{"formula": "SnZnSSe", "sg": "#156", "case": "ultrathin sheet, 1-layer", "xc": "r2SCAN+rVV10", "calculated lowest direct band-gap energy E_dir [eV]": 2.429}
{"formula": "ZrSnS4", "sg": "#74", "case": "(110) face, t_film = 7.7 Å", "xc": "HSE03", "calculated lowest direct band-gap energy E_dir [eV]": 1.575}
{"formula": "Sr2Sb", "sg": "#139", "case": "(100) face, t_film = 4.9 Å", "xc": "HSE06 hybrid DFT", "calculated lowest direct band-gap energy E_dir [eV]": 0.719}
{"formula": "MgCN2", "sg": "#62", "case": "(010) face, t_film = 6.5 Å", "xc": "r2SCAN+rVV10", "calculated lowest direct band-gap energy E_dir [eV]": 4.350}
{"formula": "Ga2Al2BAs5", "sg": "#160", "case": "(11-20) face, t_film = 3.9 Å", "xc": "HSE06 hybrid DFT", "calculated lowest direct band-gap energy E_dir [eV]": 2.413}
{"formula": "HgPb2Br4", "sg": "C2/m", "case": "(001) surface, 21.7 Å film", "xc": "HSE06 hybrid DFT", "calculated lowest direct band-gap energy E_dir [eV]": 2.566}
{"formula": "Ga2STe2", "sg": "#44", "case": "(100) face, t_film = 8.2 Å", "xc": "HSEsol+SOC", "calculated lowest direct band-gap energy E_dir [eV]": 2.290}
{"formula": "NaSrBi", "sg": "P-62m", "xc": "sX-LDA", "calculated lowest direct band-gap energy E_dir [eV]": 0.419, "hole conductivity effective mass (directional harmonic mean) [m0]": 0.127}
{"formula": "ordered In0.4Al0.6P0.8Sb0.2", "sg": "#160", "case": "(11-20) face, t_film = 6.1 Å", "xc": "HSE06 hybrid DFT", "calculated lowest direct band-gap energy E_dir [eV]": 0.840}
{"formula": "RbHS", "sg": "#11", "case": "(010) face, t_film = 10.1 Å", "xc": "GW (G0W0@r2SCAN)", "remark": "doubtful", "calculated lowest direct band-gap energy E_dir [eV]": 5.962}
{"formula": "NaSe", "sg": "#194", "case": "(11-20) face, t_film = 4.7 Å", "xc": "HISS", "calculated lowest direct band-gap energy E_dir [eV]": 2.584}
{"formula": "Li3ClI2", "sg": "#44", "case": "(100) face, t_film = 8.6 Å", "xc": "BEEF-vdW", "calculated lowest direct band-gap energy E_dir [eV]": 4.402}